Relaxed structures from a DFT study of interstitial O near the interface of SiO2 on 4H-SiC(11-20)

They can include metastable forms and reference structures, such as a clean host or a free molecule. Learned potentials proposed many of the starting structures, and made any amorphous part.

A periodic cell (C80H4O57Si106), relaxed in r2SCAN:
247
Lattice="10.6618 0 0 0 10.0772 0 0.455 0.5969 26.1351" pbc="T T T"
C 6.472 9.411 0.457
Si 2.669 0.116 0.585
C 2.764 2.016 0.621
C 8.081 2.06 0.556
C 4.489 7.021 0.631
Si 6.307 7.528 0.608
C 0.929 9.491 0.593
Si 4.496 5.104 0.66
Si 0.979 2.68 0.794
Si 6.285 2.662 0.769
C 6.292 4.531 0.787
C 0.899 4.57 0.772
Si 9.858 5.332 0.757
C 9.95 7.261 0.816
Si 1.097 7.692 0.844
Si 8.041 0.218 0.858
C 3.626 9.572 2.15
Si 0.096 0.142 2.159
Si 5.406 0.113 2.153
Si 3.647 2.622 2.185
Si 9.013 2.696 2.16
C 3.638 4.516 2.223
C 7.21 7.064 2.207
Si 3.669 7.673 2.224
C 0.104 2.033 2.296
C 5.422 1.996 2.265
C 8.985 4.59 2.254
Si 1.871 5.161 2.27
Si 7.196 5.174 2.289
C 1.915 7.037 2.331
Si 8.975 7.736 2.321
C 8.964 9.625 2.274
Si 2.766 0.133 3.733
C 8.099 2.064 3.737
C 0.983 9.583 3.733
C 6.315 9.581 3.719
Si 8.082 0.179 3.798
C 2.765 2.025 3.752
Si 0.986 2.651 3.811
Si 6.315 2.651 3.788
C 0.985 4.541 3.807
C 6.308 4.539 3.804
Si 4.535 5.164 3.765
Si 9.874 5.179 3.805
C 4.557 7.065 3.759
C 9.875 7.078 3.818
Si 0.995 7.699 3.812
Si 6.324 7.692 3.755
Si 0.104 0.146 5.298
Si 5.425 0.139 5.287
C 0.099 2.036 5.34
C 5.434 2.031 5.321
Si 3.655 2.654 5.297
Si 8.988 2.669 5.305
C 3.655 4.546 5.311
C 8.985 4.553 5.33
Si 1.88 5.179 5.332
Si 7.207 5.178 5.329
C 1.886 7.075 5.336
C 7.213 7.077 5.302
Si 3.662 7.695 5.302
Si 8.986 7.704 5.338
C 3.652 9.583 5.283
C 8.982 9.597 5.313
C 2.77 2.038 6.839
C 8.099 2.043 6.846
C 4.553 7.076 6.837
Si 6.327 7.702 6.843
C 0.992 9.592 6.842
C 6.322 9.591 6.83
Si 2.77 10.221 6.835
Si 0.992 2.663 6.871
Si 6.322 2.662 6.86
C 0.996 4.553 6.87
C 6.325 4.551 6.863
Si 4.55 5.181 6.85
Si 9.883 5.186 6.863
C 9.884 7.082 6.863
Si 1 7.704 6.866
Si 8.099 10.227 6.853
C 5.436 2.042 8.398
C 10.766 2.045 8.412
Si 3.658 2.664 8.381
Si 8.991 2.67 8.39
C 3.667 4.553 8.391
C 8.998 4.557 8.393
Si 1.892 5.187 8.404
Si 7.222 5.187 8.396
C 1.895 7.083 8.396
C 7.225 7.083 8.379
Si 3.671 7.703 8.377
Si 9.001 7.709 8.397
C 3.66 9.592 8.375
C 8.991 9.597 8.386
Si 5.436 10.224 8.38
Si 10.768 10.229 8.391
C 2.769 2.04 9.911
C 8.1 2.048 9.926
Si 6.325 2.669 9.942
C 1.012 4.56 9.946
C 6.341 4.558 9.936
Si 4.565 5.186 9.93
Si 9.898 5.192 9.925
C 4.571 7.08 9.903
C 9.903 7.087 9.925
Si 1.014 7.712 9.935
Si 6.346 7.71 9.919
C 0.994 9.603 9.931
C 6.327 9.599 9.92
Si 2.773 10.224 9.921
Si 8.104 10.23 9.925
Si 0.995 2.672 9.956
Si 3.653 2.665 11.443
C 7.264 7.091 11.448
Si 3.69 7.698 11.438
C 5.428 2.052 11.485
C 10.759 2.066 11.515
Si 8.988 2.677 11.462
C 3.683 4.548 11.468
C 9.02 4.565 11.457
Si 1.917 5.196 11.483
Si 7.242 5.193 11.467
C 1.915 7.09 11.464
Si 9.036 7.721 11.466
C 3.663 9.588 11.458
C 8.992 9.607 11.458
Si 5.427 10.237 11.462
Si 10.768 10.243 11.479
C 2.725 2.024 12.925
C 4.638 7.024 12.912
C 8.068 2.036 12.986
Si 6.317 2.677 13.041
C 6.368 4.561 13.023
Si 4.586 5.148 13.016
Si 9.943 5.222 12.972
C 9.945 7.104 13.007
Si 1.066 7.732 13.021
Si 6.373 7.728 12.966
C 0.989 9.608 13.013
C 6.293 9.618 12.992
Si 2.755 10.221 12.997
Si 8.071 10.216 12.992
Si 1.007 2.714 13.067
C 1.073 4.612 13.057
Si 8.96 2.726 14.424
Si 3.858 7.671 14.421
Si 3.558 2.585 14.453
C 9.032 4.605 14.473
Si 7.286 5.295 14.497
C 2.071 7.199 14.546
C 7.255 7.156 14.516
Si 9.014 7.695 14.535
C 3.716 9.513 14.487
C 8.978 9.55 14.472
Si 10.687 10.209 14.516
C 5.346 2.03 14.569
C 10.703 2.027 14.579
C 3.72 4.489 14.608
Si 1.986 5.318 14.615
Si 5.442 10.214 14.588
H 8.489 9.928 15.378
H 2.859 2.07 15.646
O 0.951 5.046 15.839
O 4.768 7.263 15.758
O 3.054 9.478 15.812
O 6.198 9.469 15.845
O 8.414 2.335 15.931
O 5.47 2.68 15.882
O 6.449 4.993 15.863
Si 10.005 5.304 15.92
O 9.698 6.916 15.857
O 0.553 9.46 15.868
O 0.307 2.43 15.983
Si 5.002 4.273 16.002
Si 6.306 7.824 16.009
Si 1.78 8.405 15.973
Si 9.64 2.794 16.92
O 9.569 4.412 17.212
O 1.683 7.62 17.369
O 4.433 4.618 17.455
O 6.978 7.534 17.469
O 9.596 2.02 18.292
Si 7.264 8.213 18.943
O 8.701 8.987 18.933
Si 4.658 4.307 19.017
Si 1.813 7.9 18.956
O 3.419 8.079 19.158
O 5.945 9.143 19.169
O 4.364 2.758 19.291
O 0.737 9.075 19.301
O 6.181 4.542 19.491
O 3.682 10.457 19.65
Si 4.474 9.09 19.844
Si 9.341 2.211 19.875
O 3.671 5.236 19.853
O 1.466 6.648 19.92
Si 9.934 9.345 19.959
O 1.9 2.331 20.075
Si 3.421 1.841 20.207
O 7.803 2.572 20.178
O 7.381 7.219 20.215
O 9.751 0.783 20.47
O 10.253 3.365 20.512
Si 6.952 3.823 20.73
Si 2.507 5.78 20.819
Si 1.04 3.144 21.2
O 9.851 8.517 21.328
O 7.874 4.956 21.402
O 4.676 8.7 21.398
O 1.69 4.589 21.488
Si 7.434 6.481 21.664
O 3.799 1.862 21.778
O 5.928 3.313 21.86
O 3.234 6.605 22.009
O 5.925 6.548 22.281
Si 4.57 7.428 22.384
O 0.993 2.29 22.532
Si 5.093 2.197 22.661
O 5.975 0.84 22.836
O 8.482 7.043 22.78
Si 9.35 8.426 22.853
O 8.235 9.532 23.329
O 10.686 8.539 23.797
Si 7.189 0.557 23.852
O 4.44 7.941 23.907
O 7.981 1.933 24.033
O 10.003 3.537 23.982
Si 0.69 2.578 24.137
O 4.65 2.753 24.105
O 10.741 0.936 24.257
O 2.171 3.49 24.32
O 7.577 4.477 24.421
Si 8.628 3.224 24.73
Si 10.882 9.65 25.042
Si 3.585 3.469 25.095
O 6.434 10.296 25.28
O 7.338 7.31 25.405
Si 3.927 8.345 25.36
O 4.211 4.959 25.508
Si 7.732 5.72 25.468
O 3.824 9.982 25.466
O 9.353 5.636 25.632
O 2.392 7.788 25.633
H 6.01 2.757 25.748
O 0.548 2.567 25.826
H 1.877 5.513 26.01
O 9.734 8.808 25.991

A periodic cell (C160H8O115Si212, charge +2), relaxed in HSE06:
495
Lattice="10.6618 10.0772 0 -10.6618 10.0772 0 0.455 0.5969 26.1351" pbc="T T T"
C -2.529 12.189 0.532
C 8.108 12.188 0.543
C -6.097 7.068 0.644
C -4.156 9.51 0.583
C 6.413 9.518 0.629
Si -7.841 10.222 0.613
C 2.811 12.133 0.629
C -7.82 12.154 0.584
Si 4.574 5.187 0.728
C 4.532 7.093 0.661
C -0.6 7.246 0.741
Si -4.309 7.616 0.678
Si 6.351 7.624 0.68
C -9.569 9.515 0.749
Si -2.457 10.292 0.705
Si 2.84 10.27 0.733
Si 8.123 10.284 0.729
Si 4.585 15.255 0.735
C -0.603 17.3 0.749
Si 1.04 2.626 0.774
C 0.961 4.539 0.789
C -4.309 4.598 0.841
Si -0.711 5.318 0.828
Si 1.018 12.697 0.76
Si -4.318 12.8 0.774
Si 6.34 12.802 0.79
C 0.929 14.588 0.776
C -4.323 14.674 0.825
Si -0.738 15.434 0.796
Si 1.14 7.746 0.93
Si 1.182 17.748 0.897
O 1.172 9.537 1.029
Si 0.141 0.17 2.226
Si -1.631 2.719 2.151
C 3.691 4.565 2.248
C -3.382 7.109 2.234
C 7.276 7.102 2.228
Si -6.929 7.707 2.244
C -6.953 9.612 2.178
C 3.689 9.618 2.236
C -1.588 9.654 2.235
C 9.024 9.659 2.236
Si -5.174 10.223 2.156
Si 5.476 10.23 2.188
Si -6.954 12.744 2.187
Si 3.709 12.75 2.225
Si -1.633 12.804 2.151
C 3.692 14.626 2.25
Si -1.605 17.849 2.242
C 0.132 2.058 2.264
C -1.621 4.622 2.29
Si -3.402 5.222 2.333
Si 1.921 5.172 2.298
Si 3.732 7.716 2.273
Si -1.627 7.774 2.273
C -5.183 12.113 2.256
C 0.145 12.105 2.262
C 5.468 12.115 2.273
C -1.623 14.689 2.276
Si 1.916 15.232 2.292
Si -3.404 15.296 2.32
C 1.97 7.08 2.362
Si 0.15 10.26 2.36
C 1.995 17.102 2.371
C -4.277 9.615 3.719
C 6.369 9.615 3.737
Si -7.84 10.242 3.741
C -7.853 12.137 3.734
C -2.512 12.163 3.723
C 8.143 12.166 3.726
Si 1.027 2.68 3.798
C -4.303 4.572 3.825
C 1.032 4.572 3.821
Si -0.738 5.208 3.83
Si 4.59 5.196 3.795
C -6.038 7.098 3.77
C -0.734 7.115 3.786
C 4.617 7.098 3.781
Si -4.275 7.731 3.782
Si 6.392 7.73 3.777
C -9.616 9.608 3.756
C 1.048 9.607 3.823
Si -2.515 10.277 3.78
Si 2.824 10.252 3.803
Si 8.143 10.272 3.77
C 2.805 12.136 3.762
Si -4.3 12.758 3.788
Si 1.031 12.762 3.817
Si 6.363 12.76 3.8
C -4.303 14.647 3.818
C 1.024 14.635 3.819
Si -0.744 15.291 3.817
Si 4.587 15.277 3.795
C -0.736 17.19 3.785
Si 1.048 17.795 3.826
Si 1.042 7.719 3.865
C 0.141 2.061 5.322
Si -1.633 2.691 5.301
C -1.633 4.58 5.339
C 3.699 4.572 5.321
C -3.397 7.104 5.314
C 7.263 7.104 5.313
Si -6.953 7.724 5.309
Si -1.632 7.734 5.334
Si 3.714 7.722 5.327
C -6.957 9.613 5.282
C -1.635 9.625 5.309
C 3.706 9.61 5.315
C 9.028 9.626 5.3
Si -10.513 10.245 5.308
Si -5.184 10.245 5.287
Si 5.481 10.245 5.304
C -5.186 12.136 5.312
C 0.137 12.137 5.332
C 5.474 12.137 5.323
Si -6.966 12.758 5.295
Si -1.636 12.775 5.305
Si 3.699 12.765 5.316
C -1.635 14.658 5.334
C 3.697 14.652 5.322
Si -3.41 15.285 5.346
Si 1.923 15.281 5.347
C 1.932 17.175 5.345
Si -1.626 17.811 5.322
Si -3.41 5.207 5.351
Si 1.928 5.198 5.354
C 1.938 7.095 5.359
Si 0.139 10.251 5.359
C -6.067 7.101 6.837
C 4.598 7.099 6.847
C -9.63 9.617 6.843
C -4.302 9.616 6.828
C 6.365 9.615 6.837
Si -7.853 10.245 6.833
Si 8.14 10.25 6.846
C -7.857 12.139 6.827
C -2.528 12.144 6.837
C 2.803 12.139 6.84
C 8.136 12.144 6.837
Si 1.028 2.684 6.866
C -4.3 4.576 6.87
C 1.032 4.574 6.874
Si -0.741 5.208 6.873
Si 4.59 5.204 6.864
C -0.736 7.106 6.855
Si -4.295 7.728 6.851
Si 1.039 7.726 6.887
Si 6.371 7.727 6.853
C 1.033 9.615 6.87
Si 2.81 10.247 6.86
Si -2.53 10.252 6.852
Si -4.305 12.764 6.859
Si 1.027 12.768 6.877
Si 6.36 12.764 6.866
C -4.299 14.652 6.867
C 1.031 14.653 6.872
Si -0.743 15.289 6.869
Si 4.588 15.285 6.863
C -0.738 17.184 6.852
Si 1.038 17.805 6.871
C 0.134 2.066 8.4
Si -1.641 2.69 8.389
C -1.634 4.579 8.393
C 3.697 4.574 8.389
Si -3.408 5.209 8.403
Si 1.925 5.205 8.412
C -3.403 7.104 8.377
C 1.93 7.102 8.404
C 7.26 7.104 8.381
Si -6.96 7.726 8.374
Si -1.63 7.73 8.394
Si 3.705 7.724 8.385
C -6.97 9.614 8.368
C -1.641 9.619 8.38
C 3.695 9.612 8.384
C 9.023 9.619 8.378
Si -5.197 10.247 8.376
Si 5.47 10.246 8.385
Si 0.134 10.251 8.408
C -5.197 12.14 8.388
C 0.132 12.143 8.407
C 5.465 12.14 8.394
Si -6.974 12.762 8.375
Si -1.643 12.769 8.39
Si 3.689 12.764 8.385
C -1.634 14.656 8.391
C 3.696 14.652 8.389
Si -3.408 15.286 8.402
Si 1.923 15.286 8.409
C 1.927 17.181 8.394
Si -1.629 17.808 8.39
Si 0.137 20.327 8.389
Si 1.018 2.69 9.95
C -4.297 4.576 9.932
C 1.034 4.577 9.941
Si -0.739 5.21 9.926
Si 4.591 5.204 9.929
C -6.064 7.098 9.891
C -0.732 7.105 9.918
C 4.599 7.097 9.901
Si -4.291 7.729 9.912
Si 1.038 7.73 9.939
Si 6.372 7.728 9.918
C -9.644 9.623 9.923
C -4.311 9.618 9.909
C 1.019 9.622 9.936
C 6.353 9.618 9.917
Si -7.867 10.244 9.911
Si -2.536 10.249 9.919
Si 2.796 10.244 9.925
Si 8.128 10.248 9.918
C -7.87 12.136 9.895
C -2.539 12.143 9.92
C 2.791 12.135 9.903
C 8.124 12.143 9.919
Si -4.314 12.766 9.937
Si 6.349 12.765 9.941
C -4.297 14.654 9.932
C 1.033 14.655 9.94
Si -0.74 15.288 9.925
Si 4.59 15.283 9.928
C -0.734 17.182 9.917
Si 1.036 17.808 9.929
Si 1.018 12.768 9.956
C -3.377 7.106 11.432
C 7.284 7.106 11.44
Si -6.956 7.715 11.418
Si 3.709 7.714 11.431
C -6.982 9.605 11.442
C -1.652 9.624 11.448
C 9.01 9.623 11.447
Si -5.219 10.254 11.445
Si -6.991 12.759 11.429
Si 3.671 12.758 11.435
C 0.112 2.082 11.503
Si -1.657 2.693 11.461
C -1.625 4.58 11.451
C 3.699 4.564 11.457
Si -3.402 5.209 11.464
Si 1.933 5.211 11.479
C 1.934 7.105 11.46
Si -1.608 7.737 11.457
C 3.682 9.604 11.456
Si 0.122 10.26 11.477
Si 5.445 10.253 11.456
C -5.216 12.146 11.472
C 5.447 12.144 11.477
C 0.112 12.159 11.51
Si -1.657 12.77 11.462
C 3.698 14.64 11.455
C -1.626 14.657 11.451
Si -3.402 15.286 11.466
Si 1.932 15.289 11.476
C 1.932 17.182 11.45
Si -1.609 17.814 11.457
Si 0.121 20.338 11.467
C -6.01 7.037 12.881
C 4.653 7.037 12.897
Si -4.279 7.742 12.938
C -7.929 12.114 12.9
C 2.734 12.113 12.908
C -4.284 4.571 13.012
C 1.081 4.624 13.044
Si -0.712 5.234 12.966
Si 4.599 5.16 13.002
C -0.706 7.116 12.997
Si 1.075 7.746 13.011
Si 6.386 7.742 12.952
C -4.358 9.633 12.972
C 1 9.622 13.007
C 6.306 9.632 12.984
Si -7.899 10.236 12.975
Si -2.579 10.23 12.979
Si 2.767 10.234 12.99
Si 8.084 10.229 12.98
C -2.578 12.126 12.988
C 8.085 12.126 12.988
Si -4.332 12.767 13.031
Si 6.331 12.766 13.035
C -4.283 14.649 13.014
C 1.081 14.7 13.042
Si 4.598 15.238 12.998
Si -0.711 15.31 12.966
C -0.707 17.192 12.994
Si 1.072 17.824 13
C 0.998 19.7 12.995
Si 1.016 2.727 13.055
Si 1.017 12.803 13.063
Si -1.684 2.735 14.436
Si -6.812 7.688 14.37
Si 3.86 7.686 14.394
Si -7.096 12.675 14.423
Si 3.569 12.676 14.429
Si -1.686 12.811 14.436
C -1.629 4.615 14.471
Si -3.381 5.304 14.49
C -3.404 7.164 14.482
C 2.077 7.212 14.53
C 7.263 7.163 14.498
Si -1.645 7.705 14.517
C -6.952 9.529 14.466
C 3.715 9.528 14.486
C -1.678 9.56 14.458
C 8.988 9.56 14.457
Si 0.031 10.222 14.505
Si 10.695 10.224 14.496
C -1.627 14.69 14.472
Si -3.378 15.381 14.494
C 2.072 17.288 14.513
Si -1.639 17.781 14.52
C 0.061 2.045 14.582
C 3.721 4.5 14.579
Si 1.991 5.331 14.592
Si -5.224 10.229 14.557
Si 5.446 10.226 14.576
C -5.309 12.124 14.553
C 0.058 12.119 14.591
C 5.357 12.124 14.562
C 3.722 14.579 14.576
Si 1.991 15.408 14.587
H -2.173 9.938 15.36
H 8.496 9.938 15.36
H -7.79 12.161 15.619
H 2.874 12.166 15.627
O -5.919 7.269 15.703
O 4.758 7.271 15.729
O -4.242 5.018 15.85
O 0.957 5.07 15.817
O -0.971 6.928 15.842
O -7.607 9.484 15.773
O -4.472 9.472 15.807
O 3.055 9.483 15.792
O 6.201 9.469 15.826
O -5.192 12.771 15.85
O 0.961 15.139 15.814
O -0.961 17.001 15.841
O 0.56 19.551 15.845
Si -0.649 5.322 15.903
Si -4.39 7.828 15.931
O 0.557 9.47 15.854
O 5.47 12.777 15.856
O -4.239 15.089 15.852
Si -0.644 15.394 15.905
Si 1.781 18.494 15.934
O 0.342 2.445 15.966
Si 6.293 7.824 15.966
Si 1.78 8.417 15.953
O -2.209 12.422 15.958
O 8.463 12.421 15.96
O 0.331 12.511 15.98
Si -5.68 14.358 15.976
Si 4.98 14.364 15.977
Si -0.964 2.818 16.927
Si -0.979 12.889 16.933
O -1.056 4.434 17.207
O -1.054 14.505 17.209
O 1.648 17.697 17.32
O 4.339 4.595 17.413
O -3.779 7.494 17.393
O 6.926 7.493 17.429
O 1.646 7.637 17.354
O 4.328 14.678 17.41
O -0.945 2.089 18.333
O -0.991 12.152 18.339
Si -3.609 8.11 18.878
Si 7.13 8.126 18.915
Si 1.669 17.857 18.917
Si 1.674 7.795 18.951
O -2.152 8.82 18.999
O 8.559 8.891 18.992
Si -6.136 14.348 18.972
Si 4.469 14.349 18.972
O 5.807 9.036 19.138
O -4.892 9.069 19.128
O -7.425 8.016 19.24
O 3.241 8.047 19.27
O -6.616 12.855 19.277
O 3.864 12.909 19.285
O 0.577 18.98 19.327
O 0.542 8.888 19.365
O 6.027 14.335 19.366
O -4.579 14.456 19.365
O 3.698 10.446 19.611
O -7.05 10.415 19.653
O 1.352 6.475 19.839
O 1.31 16.519 19.769
Si -1.342 2.124 19.89
O 3.675 5.277 19.884
Si -6.332 9.015 19.856
Si 4.368 9.029 19.855
Si -1.4 12.178 19.894
O 3.671 15.406 19.872
Si -0.918 9.18 19.99
Si -0.86 19.296 19.995
O -3.658 7.012 20.051
O 7.762 12.525 20.099
O -2.942 12.56 20.119
O 1.707 2.081 20.239
O 7.161 7.101 20.16
Si -7.381 11.839 20.239
Si 3.246 11.811 20.253
O 1.649 12.006 20.297
O -1.079 10.71 20.445
O 9.687 10.752 20.45
Si 6.833 13.719 20.619
Si -3.813 13.809 20.63
Si 2.372 15.78 20.748
O -0.525 3.215 20.753
Si 2.425 5.716 20.792
O -0.552 13.24 20.764
Si 0.965 3.019 21.319
O -3.024 4.856 21.304
Si 0.94 13.041 21.309
O -2.95 14.965 21.336
O -1.028 8.381 21.401
O -6.116 8.626 21.414
O 4.566 8.68 21.423
O 1.689 14.463 21.375
O -0.953 18.508 21.395
O 1.686 4.454 21.458
Si -3.715 6.294 21.484
Si -3.501 16.452 21.598
O -4.868 13.356 21.746
O 3.687 11.841 21.81
O -6.959 11.888 21.798
O 5.822 13.223 21.754
O 3.005 6.633 22.01
O 2.86 16.722 21.983
O -5.224 6.238 22.065
O 5.651 6.41 22.211
Si -6.382 7.336 22.35
Si 4.387 7.398 22.381
O -2.898 7.071 22.633
Si -1.899 8.296 22.735
Si 4.98 12.231 22.671
Si -5.684 12.33 22.652
O -2.551 17.087 22.741
O 1.011 2.319 22.792
O 0.987 12.387 22.807
Si -1.674 18.438 22.824
O 5.855 10.942 23.035
O -4.771 11.053 22.988
O -2.653 9.637 23.17
O 7.984 9.575 23.165
O 1.651 9.706 23.407
O -6.305 7.834 23.889
O 4.319 7.95 23.915
Si -3.488 10.801 23.908
O -0.874 7.938 23.967
Si 7.165 10.715 23.952
O -2.544 12.114 23.959
O 8.025 12.092 23.977
O -6.13 13.011 24.036
O -0.531 18.362 23.976
O -0.632 3.749 24.081
O 4.524 12.931 24.051
O -0.584 13.867 24.138
Si 0.858 3.13 24.174
Si 0.878 13.204 24.185
C 1.022 9.403 24.275
O 2.212 4.034 24.37
O 2.237 14.082 24.387
O -3.041 4.566 24.472
O -3.056 14.638 24.459
Si -2.024 3.278 24.773
Si -2 13.399 24.779
Si 3.635 3.678 25.129
Si 3.657 13.71 25.139
Si -0.593 8.696 25.332
Si -6.706 8.329 25.363
Si 3.971 8.395 25.403
O 6.442 10.432 25.414
O -4.115 10.471 25.382
Si -0.354 19.056 25.413
O 4.304 5.112 25.547
Si -2.864 5.779 25.548
O -3.139 7.419 25.509
O 7.428 7.415 25.481
O -6.77 9.968 25.476
O 9.147 10.106 25.545
Si -2.894 15.877 25.521
O 0.971 20.03 25.546
O 0.774 2.451 25.647
O 3.751 10.034 25.557
O -1.218 10.148 25.559
O 0.834 12.416 25.62
O 4.339 15.121 25.568
O -1.249 5.667 25.72
O 2.39 7.952 25.7
H -4.622 12.959 25.734
O -1.291 15.741 25.703
O 2.474 17.809 25.718
H 6.02 12.97 25.756
H 1.926 5.531 26.044
H 1.91 15.583 26.042
